- reduced-density amorphous InGaZnO₄ (ρ = 5.53 g cm⁻³), Ga atom (bonded to 4 O at 1.80 to 1.93 Å), defect-free, quenched sample 6: LAK on r2SCAN geometries (remark: such values missed their lab check; a learned potential made the glass) quadrupole coupling C_Q of ⁷¹Ga 23.3 MHz